Q: What does r2SCAN+rVV10 give for Li3YI6 (space group C2)?
A: The formation enthalpy is -1.5 eV/atom.

Task: estimate the r2SCAN+rVV10 result for LiAgBr2 (space group I4_1/amd).
Answer: formation enthalpy -1.1 eV/atom

Q: What does PBEsol give for LaMg2Ga2 (space group I4/mmm)?
A: The formation enthalpy is -0.5 eV/atom.

Q: What does r2SCAN give for Pd6SiAs2 (space group P-62m)?
A: The formation enthalpy is -0.5 eV/atom.

Q: What does r2SCAN give for MgPd2Cu (space group Fm-3m)?
A: The formation enthalpy is -0.5 eV/atom.

Task: estimate the r2SCAN result for osmium digermanide (space group C2/m).
Answer: formation enthalpy -0.1 eV/atom

Task: estimate the r2SCAN+rVV10 result for CsCrF7 (space group R3).
Answer: formation enthalpy -2.4 eV/atom

Q: What does r2SCAN give for magnesium orthotitanate (space group R3m)?
A: The formation enthalpy is -3.1 eV/atom.
In the lab, Mg2TiO4 (Fd-3m) shows a formation enthalpy of -2164 kJ/mol, or -3.2041 eV/atom (298 K).

Task: estimate the rev-vdW-DF2 result for ordered Hf0.5Ti0.5F4 (space group Cmmm).
Answer: formation enthalpy -3.6 eV/atom

Q: What does optB86b-vdW give for Ta2Se (space group P4/nmm)?
A: The formation enthalpy is -0.5 eV/atom.

Task: estimate the r2SCAN+rVV10 result for CaPoI (space group P4/nmm).
Answer: formation enthalpy -1.4 eV/atom

Task: estimate the r2SCAN+rVV10 result for In2Te (space group P-3m1).
Answer: formation enthalpy -0.3 eV/atom
In experiments on In2Te (phase not stated), the formation enthalpy is -19 kcal/mol (298 K).

Q: What does r2SCAN give for Nb3N5 (space group Cmcm)?
A: The formation enthalpy is -1.1 eV/atom.

Task: estimate the r2SCAN+rVV10 result for Mg3SnI6Cl2 (space group P-3m1).
Answer: formation enthalpy -1.2 eV/atom

Q: What does r2SCAN give for ScRuSb (space group Pnma)?
A: The formation enthalpy is -0.8 eV/atom.

Task: estimate the r2SCAN result for titanium nitride (space group P6_3/mmc).
Answer: formation enthalpy -1.9 eV/atom
In the lab, TiN (Fm-3m) shows a formation enthalpy of -336.4 kJ/mol (298 K).